Calculations on GaAl<sub>3</sub>N<sub>3</sub>As (P3m1) (-2.4% biaxial strain in the (0001) plane, other dimensions held) with PBEsol yield a lowest optical phonon at the zone centre (negative if imaginary) of 46.31 cm⁻¹.
With r2SCAN+D3(BJ), we obtain for Hf2TiS5Se (Cm) a lowest optical phonon at the zone centre (negative if imaginary) of 40.78 cm⁻¹.
With LDA, we obtain for WAs<sub>2</sub> (P6<sub>4</sub>22) a lowest optical phonon at the zone centre (negative if imaginary) of -87.36 cm⁻¹.
With PBEsol, we obtain for CdSc<sub>2</sub>Se<sub>4</sub> (P-42m) a lowest optical phonon at the zone centre (negative if imaginary) of 46.50 cm⁻¹, a mean electronic relative permittivity of 6.496, a long-wavelength refractive index (mean over directions) of 2.549 and a birefringence (extraordinary less ordinary index) of -0.038.
Calculations on ZnSiN<sub>2</sub> (R-3m) with LDA yield a lowest optical phonon at the zone centre (negative if imaginary) of 108.7 cm⁻¹.
Calculations on cubic perovskite KTaO<sub>3</sub> (+1.8% shear strain between [001] and [110]) with r2SCAN (remark: doubtful: two programs disagree under PBEsol) yield a lowest optical phonon at the zone centre (negative if imaginary) of -46.96 cm⁻¹.
With r2SCAN, we obtain for Ga<sub>3</sub>BAs<sub>4</sub> (P-4m2) a lowest optical phonon at the zone centre (negative if imaginary) of 71.31 cm⁻¹.
Calculations on Hg<sub>4</sub>SeSPo<sub>2</sub> (I-4) with PBEsol yield a lowest optical phonon at the zone centre (negative if imaginary) of 12.68 cm⁻¹.
With EAM (force field), we obtain for MoNi (P2<sub>1</sub>/m) a lowest optical phonon at the zone centre (negative if imaginary) of 72.98 cm⁻¹.
With GFN1-xTB (tight binding), we obtain for In<sub>2</sub>PAs (R3m) a lowest optical phonon at the zone centre (negative if imaginary) of 17.16 cm⁻¹.
With r2SCAN, we obtain for Cu2GeTe3 (Imm2) (-1.5% uniaxial strain along [001]) a lowest optical phonon at the zone centre (negative if imaginary) of 48.48 cm⁻¹.
With r2SCAN+D3(BJ)-ATM, we obtain for CsScBiH (P3m1) a lowest optical phonon at the zone centre (negative if imaginary) of 49.52 cm⁻¹, a mean electronic relative permittivity of 5.961 and a long-wavelength refractive index (mean over directions) of 2.442.
With PBEsol, we obtain for Au3Cu5 (Cmmm) (at 3 GPa) a lowest optical phonon at the zone centre (negative if imaginary) of 66.17 cm⁻¹.
Calculations on CsIrS2 (#164) with PBEsol yield a lowest optical phonon at the zone centre (negative if imaginary) of 56.17 cm⁻¹, a mean electronic relative permittivity of 9.430 and a long-wavelength refractive index (mean over directions) of 3.071.
Calculations on cubic Hf3N4 (I-43d) (+3% uniaxial strain along [110], other dimensions held) with r2SCAN yield a lowest optical phonon at the zone centre (negative if imaginary) of 81.84 cm⁻¹.
With PET-OMat-S (machine-learned potential), we obtain for MgY2Co2 (Immm) (at 1.5 GPa) a lowest optical phonon at the zone centre (negative if imaginary) of 124.3 cm⁻¹.